Calculated properties

At the MACE-MPA-0 (machine-learned potential) level, CaAuMnSi2 (I-4m2) shows a formation energy of -0.44 eV per atom.

At the DFT (LDA) level, SrSiAs2 (I-42d, no. 122) shows a formation energy of -0.63 eV per atom.

At the DFT (LDA) level, TiNbFe (Imma, no. 74) (remark: doubtful: it includes the strain energy of another functional's geometry) shows a formation energy of -0.10 eV per atom.

According to DFT-PBEsol, ordered In0.6Al0.4Sb (I-4m2, no. 119) has a formation energy of -0.08 eV per atom.

According to WC, Hf2AgIn (P4/mmm, no. 123) has a formation energy of -0.13 eV per atom.

According to DFT-r2SCAN, CaCd4Zn2 (I4/mmm, no. 139) has a formation energy of -0.14 eV per atom.

According to r²SCAN+SOC, ordered In0.4Ga0.6P (I-4m2, no. 119) (remark: doubtful: it includes the strain energy of another functional's geometry) has a formation energy of -0.44 eV per atom.

According to vdW-DF2, CaCdCu4 (F-43m, no. 216) (remark: doubtful: it includes the strain energy of another functional's geometry) has a formation energy of -0.17 eV per atom.

At the r²SCAN+D4 level, Sr2Ag2AsPO8 (Amm2) shows a formation energy of -2.12 eV per atom.

At the DFT-PBEsol level, MgYPdCu (F-43m, no. 216) shows a formation energy of -0.47 eV per atom.

At the DFT-PBEsol level, WIr2Cu (I4/mmm, no. 139) shows a formation energy of -0.16 eV per atom.

At the MACE-MPA-0 (machine-learned potential) level, In2ZnSnN4 (Pm, no. 6) shows a formation energy of 0.05 eV per atom.

According to DFT-r2SCAN, LaSb2B2N (I4/mmm) has a formation energy of -0.13 eV per atom.

According to rMS-RPBEl, BaPtZnGa2 (I-4m2, no. 119) has a formation energy of -0.52 eV per atom.

At the optB86b-vdW level, BaAu (P6_3/mmc, no. 194) (remark: doubtful: it includes the strain energy of another functional's geometry) shows a formation energy of -0.64 eV per atom.

According to SCAN, BaPbSe2 (P6_3/mmc, no. 194) has a formation energy of -1.42 eV per atom.

At the DFT-HSE06 level, Sc6AlSn (P4/mmm, no. 123) (remark: doubtful: it includes the strain energy of another functional's geometry) shows a formation energy of -0.34 eV per atom.

According to DFT-r2SCAN, Y2AuCu3 (P4mm) has a formation energy of -0.34 eV per atom.

According to r²SCAN+SOC, Ta5Pt3 (Cmmm, no. 65) has a formation energy of -0.49 eV per atom.

At the DFT-PBEsol level, BaBe2P2 (I4/mmm, no. 139) shows a formation energy of -0.75 eV per atom.

According to DFT-HSE06, FeAu7 (Fm-3m, no. 225) (remark: not the ground state) has a formation energy of 0.08 eV per atom.

At the r²SCAN+SOC level, SrLaBiS (R3m, no. 160) shows a formation energy of -1.77 eV per atom.

At the DFT-r2SCAN level, CaAuMgSi2 (I-4m2, no. 119) shows a formation energy of -0.52 eV per atom.

At the r²SCAN+SOC level, Ti3AuAl2 (P4/mmm, no. 123) shows a formation energy of -0.46 eV per atom.